crystal; space group; system; method; remark; result
Si0.5Ge0.5(100)-(2×1), with one Cl on each dimer atom; -; "etch step (*Ge)(*Si)SiCl2 + HCl(g) → (*Si)SiCl3 + *GeH (HCl breaking the Si-Ge back bond; once the site has reacted with 1 Cl2), 1.22 nm² cell"; rev-vdW-DF2//r²SCAN+rVV10; "not checked against measurements; includes the strain of a crowded layer; one random arrangement of the alloy"; "E_ads before reaction (negative = bound) -0.16 eV; reaction energy relative to the separated reactants, at the most favorable site found -0.40 eV"
a-Ta2O5 (4.7 OH/nm²); -; "reaction O-H* + Hf(NMe2)4 → O-Hf(NMe2)3* + HNMe2 (Hf(NMe2)4 = tetrakis(dimethylamido)hafnium) at a full inhibitor layer of aniline (bound by aniline + OH* → C6H6N* + H2O; 3.9 per nm²), less one molecule per cell,, A = 1.27 nm² per cell"; optB88-vdW//r²SCAN+rVV10; "not checked against measurements; one patch of a glass that a learned potential made; the slab has a lower form"; "reaction energy to the adsorbed products, relative to the separated reactants -2.01 eV; ΔE, separated reactants → separated products -1.54 eV"
carbon-doped oxide (SiCOH) with one CH3 for every three Si (amorphous Si30C10O55H30 model); -; reaction Si-O + NH3 → Si-NH2 + H-O of one molecule with one Si-O bond, after reaction at a typical 1.62 Å bond between the Si under attack (4 O neighbors) and the leaving O (2 Si neighbors, bond angle 137°); r²SCAN+rVV10; the glass is a bond-switching model; "QTAIM charge of the attacked Si center 3.23 e; QTAIM charge of the leaving O atom -1.47 e; Bader charge on the N atom of the molecule -1.68 e; Bader charge on the transferred H atom 0.63 e"
4H-SiC; P63mc; interstitial H, net spin 1 μB at charge 0 and 0 μB at charge -1, in a metastable form at charge -1; HSE06; "one charge is never the lowest (negative U); such values missed their lab check"; "emission FWHM at 0 K for electron capture in charge state 0 0.53 eV; 0 K emission peak width (FWHM) for capture of a VBM hole by the -1 charge state 0.48 eV"
3R-type bilayer BN with stacking sequence Ab-Bc; -; registry given bottom first, anions in caps; rev-vdW-DF2 in Quantum ESPRESSO on VASP's geometries; not checked against measurements; dipole potential step (upper vacuum relative to lower vacuum) 133.4 mV
SiO2 on 4H-SiC(0001) and (000-1); -; "O atom (bonded to 1 C at 1.45 Å and 1 Si at 1.69 Å with an angle of 118°; 4.1 Å from the defect's centre; 0.5 Å into the amorphous SiO2 from the interface at the C face (000-1) of 4H-SiC) at an O vacancy (charge +2; 1.7 Å into the amorphous SiO2 from the interface at the C face (000-1) of 4H-SiC) in a stack"; HSE06; one small model of the interface; ground-state IAO charge of O -0.67 e
gaseous SnCl4(SMe2)⁺; -; doublet, in loosely held pieces, cation of: tetrachloro(dimethyl sulfide)tin; ωB97X-D3(BJ); -; "closest Sn-Cl distance 2.251 Å; Sn–S interatomic distance 4.073 Å"
diamond cubic Si; Fd-3m; nitrogen interstitial defect, charge-neutral paramagnetic centers with 1 unpaired electron, N_def = 1×10^20 cm^-3; HSE06 (partly with r²SCAN force constants) + T-matrix and Boltzmann transport; "the same calculation in r2SCAN missed its lab check; leaves out scattering by the defect's spin or reorientation; from a small supercell, whose images affect the defect strongly"; κ_lat at room temperature with defect-induced IFC changes alone (defect mass set to zero) 109 W m-1 K-1
Si2N2O glass; -; reaction Si-N + NH3 → Si-NH2 + H-N of one molecule with one Si-N bond, one site chosen for a low-lying product: 1.87 Å bond, attacked Si with 1 O and 3 N neighbors, leaving N with 3 Si neighbors, angles to the bond 89° and 153°; r²SCAN on r²SCAN+rVV10 geometries; "not checked against measurements; a learned potential made the glass"; pre-reactive complex energy relative to the separated reactants (free molecule and empty glass) -0.19 eV
amorphous indium gallium zinc oxide with an atomic ratio of In:Ga:Zn = 2:1:1; -; O atom (bonded to 2 In and 2 Ga at 1.89 to 2.45 Å), defect-free, melt-quenched sample 3; r2SCAN; "such values missed their lab check; a learned potential made the glass"; "¹⁷O quadrupole coupling constant (C_Q) 3.15 MHz; electric field gradient asymmetry parameter 0.52"
MoOCl3 adsorbed on Mo(321); -; -; rev-vdW-DF2; "this method missed its lab check on binding energies; some starts fell apart, so it may be short-lived"; "ΔG of adsorption at 200 °C and a pressure of 10 Pa, harmonic adsorbate model -4.92 eV; ΔG of adsorption at 300 °C and a pressure of 10 Pa, harmonic adsorbate model -4.61 eV; ΔG of adsorption at 400 °C and a pressure of 10 Pa, harmonic adsorbate model -4.30 eV"
Si-Ge bond oxidation in an aqueous medium with H2O2 as the oxidizing agent (SiGe represented by a SiH2(OH)-GeH3 cluster); -; 3 more waters included explicitly, 1 mol dm⁻³ etchant, oxidation proceeds stepwise; ωB97M-V/C-PCM//B3LYP-D4; "this method missed its lab check; in ωB97M-V/SMD it lies below a neighboring minimum, so is no barrier from that side"; "Gibbs free energy of the first transition state (Si-O bond formation and 2 H transfers) relative to the separated reactants at 25 °C 85.9 kJ mol⁻¹; Gibbs free energy of TS2 (2 H transfers) relative to the separated reactants at 25 °C 83.2 kJ mol⁻¹"
beta-Ga2O3; C2/m; carbon–hydrogen defect pair (C_O–H_i), charge 0, spin 1/2, on the O site with 3 Ga at a mean 1.91 Å, about Cs symmetry, nucleus: Ga with 4 O at 1.83 to 1.87 Å, 3.51 Å from the atom with the most spin, mean of 2 alike; HSE06; "this charge is never the stable one; the isotropic part lacks core polarization"; "⁶⁹Ga isotropic hyperfine coupling -7.62 MHz; axial hyperfine coupling constant b of ⁶⁹Ga (with A∥ = a + 2b) 0.30 MHz"
Ti substituting for Si at the coincidence interface of C54 TiSi2(001) with Ti-terminated TiN(111); -; most stable site, one antisite atom per 1.38 nm², matched at 7:19 surface cells, rotated by 4.2°, TiN strained by -3.1% and -3.6%, with a the shortest axis and c the longest; r2SCAN; "an idealized interface, with no sites tried inside the TiN; a lower, rearranged form isn't counted; may not be fully relaxed; the host has moments that may be an artifact; the interface was relaxed in a higher electronic state"; "shortest Ti-Si bond length at the antisite atom 2.57 Å; shortest Ti-Ti bond length at the antisite atom 2.69 Å; net Bader charge of the antisite Ti 0.89 e; Hirshfeld atomic magnetic moment of the Ti antisite atom 0.00 μ_B; volume of the Voronoi polyhedron around the Ti antisite atom 15.1 Å³"
amorphous gallium zinc oxide with an atomic Ga:Zn ratio of 1:1; -; "O atom (neighbours Ga at 1.91 Å (which has 4 O), Ga at 1.91 Å (4 O), Zn at 2.01 Å (3 O), Zn at 2.14 Å (4 O); 2.68 Å from the defect) at an O vacancy holding one H (charge +1; as H on metal; the missing O was bonded to 1 Ga and 3 Zn; nearest metals Zn at 1.7 Å, Zn at 1.8 Å, Zn at 2.6 Å, Ga at 3.2 Å and Ga at 3.2 Å)"; r²SCAN ΔSCF; "not checked against measurements; a learned potential made the glass; includes a lasting rearrangement of the glass; without the cell's charged background, about 0.2 eV higher per unit of positive charge"; O 1s binding energy relative to the average for oxygen in the defect-free film 0.80 eV
surface reaction CH3I* → CH3* + I* on the Si-terminated MnP-type RhSi(011) surface (axes b < a < c); -; -; rev-vdW-DF2; not checked against measurements; reaction energy for separately adsorbed reactants and products -1.59 eV